Simulation summary

RPBE ΔSCF on r2SCAN+rVV10 geometries run on adsorbate-free (111) surface of CoSi2 with Si/Co/Si as its top three atomic layers, C atom (bonded to 3 F and C; 2.7 Å above the adsorbate-free surface's top heavy atom) of intact adsorbed hexafluoroacetylacetone (enol), coverage = 0.91/nm2 (remark: not checked against measurements) finished: core-level C 1s binding-energy shift (relative to C bonded to 3 F and C in gaseous Hhfac, 1.32, 1.34, 1.35 and 1.54 Å from its heavy neighbours, after adding the adsorbate-free surface's work function) = -2.11 eV
HSE06 ΔSCF on r2SCAN+rVV10 geometries run on silanol-terminated SiO2 (α-cristobalite, (101) face) with 4.9 single ≡Si–OH sites per nm², C atom (in C6H20HfLaN3O2; bonded to 3 H, N and La) of the adsorbed product of the step La-O-H* + Hf(NMe2)4 → La-O-Hf(NMe2)3* + HNMe2 (earlier: LaCp3 binds at O-H and loses Cp as CpH, then H2O replaces the grafted group's Cp with OH, releasing CpH (twice)), coverage = 0.61/nm2 (remark: not checked against measurements; the product may have lower forms; less sure, as electrons probably drifted into a level that the hole pulls down) finished: C 1s BE shift from C attached to 3 H and one N in TDMAHf vapor = 0.81 eV
r2SCAN ΔSCF on r2SCAN+rVV10 geometries run on bare Ru(0001), C atom (bonded to 3 H and N; one of 4 alike) of intact adsorbed SiMe2(NMe2)2, coverage 0.99 per nm² (remark: not checked against measurements) finished: C 1s core-level shift relative to C bonded to 3 H and N in gas-phase SiMe2(NMe2)2 after adding the work function of the adsorbate-free surface = -0.18 eV, initial-state part of the C 1s shift (relative to C bonded to 3 H and N in gaseous SiMe2(NMe2)2, after adding the adsorbate-free surface's work function) = 2.34 eV, final-state (screening) part of the C 1s shift (relative to C bonded to 3 H and N in gaseous SiMe2(NMe2)2, after adding the adsorbate-free surface's work function) = -2.52 eV
HSE06 ΔSCF on r2SCAN+rVV10 geometries run on amorphous Al2O3 with 7.2 F atoms/nm², C atom (bonded to 3 H and Si; one of 3 alike) of intact adsorbed SiMe3Cl, coverage = 0.90/nm2 (remark: not checked against measurements; one small patch, and a learned potential made the glass; the surface is metastable, as it has a lower form) finished: ΔBE(C 1s) vs. C bonded to 3 H and 1 Si in Me3SiCl(g) = 0.19 eV
r2SCAN ΔSCF on r2SCAN+rVV10 geometries run on bare W(110), C atom (bonded to O and 2 C, and to W of the surface; one of 2 alike) of intact adsorbed hexafluoroacetylacetone (enol), coverage 0.88 per nm² (remark: not checked against measurements) finished: core-level C 1s binding-energy shift (relative to C bonded to O and 2 C in gaseous Hhfac, 1.23, 1.43 and 1.54 Å from its heavy neighbours, after adding the adsorbate-free surface's work function) = -3.96 eV, initial-state part of the C 1s shift (relative to C bonded to O and 2 C in gaseous Hhfac, 1.23, 1.43 and 1.54 Å from its heavy neighbours, after adding the adsorbate-free surface's work function) = -0.84 eV, final-state (screening) part of the C 1s shift (relative to C bonded to O and 2 C in gaseous Hhfac, 1.23, 1.43 and 1.54 Å from its heavy neighbours, after adding the adsorbate-free surface's work function) = -3.12 eV
PBEsol ΔSCF on r2SCAN+rVV10 geometries run on bare NiSi(010), in the setting Pnma, whose b is the shortest axis, C atom (bonded to 2 H, N and C; one of 2 alike) of intact adsorbed HNEt2, coverage 0.89 per nm² (remark: not checked against measurements; the thin slab distorts; the surface is metastable, as it has a lower form) finished: core-level C 1s binding-energy shift (relative to C bonded to 2 H, N and C in gaseous HNEt2, after adding the adsorbate-free surface's work function) = -0.32 eV
PBEsol ΔSCF on r2SCAN+rVV10 geometries run on pristine RuAl(110), C atom (in C8H12Pt; bonded to H and 2 C, and to Ru of the surface; C-C 1.46 to 1.47 Å, C-surface Ru 2.33 Å) of reacted Pt(MeCp)Me3 (split into C8H12Pt (on Al and Ru), CH3 (on Al and Ru) and H (on Ru)), coverage = 1.00/nm2 (remark: not checked against measurements; other products may be lower) finished: core-level C 1s binding-energy shift (relative to C bonded to H, 2 C and Pt in gaseous Pt(MeCp)Me3, 1.41, 1.43 and 2.33 Å from its heavy neighbours, after adding the adsorbate-free surface's work function) = -1.74 eV
PBEsol ΔSCF on r2SCAN+rVV10 geometries run on InGaZnO4 (amorphous, 6.9 surface OH per nm²), C atom (bonded to 3 H and C) of intact adsorbed EtOH, coverage = 0.86/nm2 (remark: not checked against measurements; one small patch, and a learned potential made the glass; the surface is metastable, as it has a lower form) finished: core-level C 1s binding-energy shift (relative to C bonded to 3 H and C in gaseous EtOH) = -0.96 eV
RPBE ΔSCF on r2SCAN+rVV10 geometries run on Ir(111) with one fcc-bound O atom per four top-layer Ir atoms (2×2 periodicity), C atom (in C4H10AlO; bonded to 3 H and Al) of reacted AlMe2(OiPr) (split into C4H10AlO (on Ir and O) and CH3 (on O)), coverage = 0.98/nm2 (remark: not checked against measurements; other products may be lower) finished: binding-energy shift of the C 1s photoelectron peak, vacuum-referenced by adding the adsorbate-free surface's work function, relative to C attached to 3 H and one Al in gas-phase Me2AlOiPr = -0.93 eV
PBEsol ΔSCF on r2SCAN+rVV10 geometries run on clean (-111)-oriented monoclinic HfO2 surface, C atom (in C5H7O2; bonded to O and 2 C; one of 2 alike) of reacted acetylacetone (enol) (split into C5H7O2 (on Hf) and H (on O)), coverage = 0.76/nm2 (remark: not checked against measurements; other products may be lower; less sure, as electrons probably drifted into a level that the hole pulls down) finished: C 1s binding energy shift vs. gas-phase acetylacetone (reference C bonded to O and 2 C, bond lengths to non-H atoms 1.31, 1.38 and 1.49 Å) = -0.59 eV
PBEsol ΔSCF on r2SCAN+rVV10 geometries run on H-terminated Si0.5Ge0.5(100)-(2×1) (one H per dimer atom), C atom (bonded to H, C and N; one of 2 alike) of intact adsorbed 1,3-dimethylimidazol-2-ylidene, coverage = 0.82/nm2 (remark: not checked against measurements; one random arrangement of the alloy; at best metastable, as a reacted form is lower; a bond of the surface opens; less sure, as electrons probably drifted into a level that the hole pulls down) finished: core-level C 1s binding-energy shift (relative to C bonded to H, C and N in gaseous IMe) = 0.64 eV
r2SCAN ΔSCF on r2SCAN+rVV10 geometries run on MgO(111) after surface hydroxylation, with 13.1 OH/nm² in bridging positions, C atom (in C6H18HfN3; bonded to 3 H and N; one of 6 alike) of the adsorbed product of the step O-H* + Hf(NMe2)4 → O-Hf(NMe2)3* + HNMe2, coverage = 1.09/nm2 (remark: not checked against measurements; the product may have lower forms) finished: C 1s BE shift from C attached to 3 H and one N in TDMAHf vapor = -2.76 eV, initial-state component of the C 1s XPS chemical shift with respect to C bonded to 3 H and N in gaseous tetrakis(dimethylamido)hafnium = -1.86 eV, part of the C 1s core-level shift arising from screening of the core hole, referenced to C bonded to 3 H and N in tetrakis(dimethylamino)hafnium vapor = -0.90 eV
HSE06 ΔSCF on r2SCAN+rVV10 geometries run on beta-Si3N4 (0001) (clean surface), C atom (in C2H5; bonded to 2 H and C, and to Si of the surface) of reacted ZnEt2 (split into C2H5Zn (on N and Si) and C2H5 (on Si)), coverage = 0.67/nm2 (remark: not checked against measurements; the surface is metastable, as it has a lower form; other products may be lower) finished: core-level C 1s binding-energy shift (relative to C bonded to 2 H, C and Zn in gaseous ZnEt2) = -0.45 eV
r2SCAN ΔSCF on r2SCAN+rVV10 geometries run on pristine TiN(100), C atom (bonded to 3 H and Si; one of 3 alike) of intact adsorbed SiMe3(OEt), coverage = 0.86/nm2 (remark: not checked against measurements; the hole is probably overscreened in this small cell) finished: core-level C 1s binding-energy shift (relative to C bonded to 3 H and Si in gaseous SiMe3(OEt), after adding the adsorbate-free surface's work function) = -1.34 eV, final-state (screening) part of the C 1s shift (relative to C bonded to 3 H and Si in gaseous SiMe3(OEt), after adding the adsorbate-free surface's work function) = -2.11 eV
PBEsol ΔSCF on r2SCAN geometries run on C (carbon) in Fd-3m, #227, arsenic-oxygen pair (As_C–O_C), charge +1, atom: C with 1 O at 1.42 Å and 3 C at 1.49 to 1.59 Å, 1.4 Å from the defect (remark: such values missed their lab check) finished: C 1s BE shift vs. pristine crystal = 2.65 eV
RPBE ΔSCF on r2SCAN+rVV10 geometries run on adsorbate-free Rh (111) facet, C atom (bonded to O and 2 C, and to Rh of the surface; C-O 1.40 Å, C-C 1.44 to 1.51 Å, C-surface Rh 2.08 Å) of intact adsorbed hexafluoroacetylacetone (enol), coverage = 1.01/nm2 (remark: not checked against measurements) finished: core-level C 1s binding-energy shift (relative to C bonded to O and 2 C in gaseous Hhfac, 1.31, 1.36 and 1.52 Å from its heavy neighbours, after adding the adsorbate-free surface's work function) = -3.13 eV
r2SCAN ΔSCF run on monoclinic zirconium oxide, carbon atom occupying an oxygen lattice site, charge -2, on the O site with 4 Zr at 2.15 to 2.27 Å, atom: C with 4 Zr at 2.12 to 2.17 Å and 3 O at 2.64 to 2.73 Å, part of the defect (remark: such values missed their lab check; less sure, as charge may have moved towards the hole) finished: C 1s binding energy minus that of interstitial carbon in charge state +4 = -12.02 eV, final-state screening term in ΔEB(C 1s) relative to C_i(q = +4) = -1.62 eV
HSE06 ΔSCF run on SiO2 on the {0001} faces of 4H-SiC (structural model 4), C atom (bonded to 4 Si at 1.88 to 1.90 Å; 6.4 Å into the 4H-SiC from the interface at the Si face (0001) of 4H-SiC) in a stack (remark: atoms' shifts narrowly missed their lab check; one small model of the interface) finished: C 1s core-level shift with respect to the mean binding energy in the 4H-SiC interior = 0.00 eV
r2SCAN ΔSCF on r2SCAN+rVV10 geometries run on Si(111), with one Cl on each top Si atom, C atom (in CH3; bonded to 3 H, and to Si of the surface) of reacted InMe3 (split into C2H6ClIn (with Cl from the slab, with no bond to the surface) and CH3 (on Si)), coverage 0.87 per nm² (remark: not checked against measurements; other products may be lower) finished: C 1s core-level shift (CLS) referenced to C with 3 H and one In as bonded neighbors in the free TMIn molecule = -0.52 eV, initial-state part of the C 1s shift (relative to C bonded to 3 H and In in gaseous InMe3) = 1.08 eV, final-state (screening) part of the C 1s shift (relative to C bonded to 3 H and In in gaseous InMe3) = -1.60 eV
PBEsol ΔSCF on r2SCAN+rVV10 geometries run on adsorbate-free Cu (111) facet, C atom (bonded to 2 H and 2 C) of intact adsorbed CpH, coverage = 1.14/nm2 (remark: not checked against measurements) finished: core-level C 1s binding-energy shift (relative to C bonded to 2 H and 2 C in gaseous CpH, after adding the adsorbate-free surface's work function) = -1.14 eV
PBEsol ΔSCF on r2SCAN+rVV10 geometries run on adsorbate-free Ge(100) with buckled Ge-Ge dimers in a p(2×2) arrangement, C atom (bonded to O and 2 C, and to Ge of the surface) of intact adsorbed acetylacetone (enol), coverage = 0.78/nm2 (remark: not checked against measurements) finished: C 1s binding energy shift vs. gas-phase acetylacetone (reference C bonded to O and 2 C, bond lengths to non-H atoms 1.31, 1.38 and 1.49 Å) = -2.49 eV
HSE06 ΔSCF on r2SCAN+rVV10 geometries run on bare AlN(10-10), C atom (bonded to 2 C and N) of intact adsorbed aniline, coverage 1.08 per nm² (remark: not checked against measurements; less sure, as electrons probably drifted into a level that the hole pulls down) finished: C 1s core-level shift relative to C bonded to N and 2 C in gas-phase aniline = 0.25 eV
r2SCAN ΔSCF on r2SCAN+rVV10 geometries run on p(2×1)-O/Mo(110) (0.5 ML, threefold hollow), C atom (bonded to 3 H and C) of intact adsorbed BuSH, coverage = 0.89/nm2 (remark: not checked against measurements; at best metastable, as a reacted form is lower; the hole is probably overscreened in this small cell) finished: core-level C 1s binding-energy shift (relative to C bonded to 3 H and C in gaseous BuSH, after adding the adsorbate-free surface's work function) = -0.93 eV, final-state (screening) part of the C 1s shift (relative to C bonded to 3 H and C in gaseous BuSH, after adding the adsorbate-free surface's work function) = -1.79 eV